DFT results

Formula & Case & Method & Remark & Energy required for desorption of the etch product [eV] \\
\hline
fivefold site on the (01$\bar{1}$2) surface of FeF$_{3}$ & reaction FeCl2* + F* → Fe vacancy + FeFCl2(g) at a top Fe atom (originally bonded to 5 F), surface unit cell of 1.33 nm² & ωB97M-V//r²SCAN+rVV10 & not checked against measurements; a state may be metastable & 4.27 \\
fivefold site on the (100) surface of ScF$_{3}$ & reaction Sc(OiPr)3* → Sc vacancy + Sc(OiPr)3(g) at a top Sc atom (originally bonded to 5 F), surface unit cell of 1.62 nm² & RPBE//r²SCAN+rVV10 & not checked against measurements; a state may be metastable; includes a rearrangement of the surface; the vacancy's form may be peculiar to r2SCAN+rVV10 & 2.53 \\
YF$_{3}$(010) surface with one added formula unit of YF$_{3}$ & reaction Y(CH3)* + 2 F* → YF2(CH3)(g) at the added Y atom (originally bonded to 6 F), surface unit cell of 1.66 nm² & rev-vdW-DF2//r²SCAN+rVV10 & not checked against measurements & 2.92 \\
α-AlF3(11-20) & reaction AlI2* + F* → Al vacancy + AlFI2(g) at a top Al atom (originally bonded to 5 F), 1.39 nm² cell & RPBE//r²SCAN+rVV10 & not checked against measurements; a state may be metastable & 0.97 \\
(111) CaF$_{2}$ surface & reaction Ca(Me2amd)* + F* → Ca vacancy + CaF(Me2amd)(g) (Me2amd = N,N'-dimethylacetamidinate) at a top Ca atom (originally bonded to 7 F), surface unit cell of 1.52 nm² & RPBE//r²SCAN+rVV10 & not checked against measurements & 3.12 \\
clean ($\bar{1}$11) facet of m-ZrO$_{2}$ & reaction Zr(OiPr)4* + 4 H* (on O) → Zr vacancy holding 4 H + Zr(OiPr)4(g) at a top Zr atom (originally bonded to 6 O), surface unit cell of 1.33 nm² & r²SCAN+rVV10 & not checked against measurements; a state may be metastable; the last uptake includes an O atom's return to its site & 4.38 \\
(110) CuCl surface & reaction Cu(NMe2)* → Cu vacancy + Cu(NMe2)(g) at a top Cu atom (originally bonded to 3 Cl), surface unit cell of 1.60 nm² & rev-vdW-DF2//r²SCAN+rVV10 & not checked against measurements; the whole slab distorted, so it may not be the real surface & 3.07 \\
(10$\bar{1}$0) LaCl$_{3}$ surface & reaction La(CH3COO)3* → La vacancy + La(CH3COO)3(g) at a top La atom (originally bonded to 8 Cl), surface unit cell of 1.96 nm² & rev-vdW-DF2//r²SCAN+rVV10 & not checked against measurements & 4.65 \\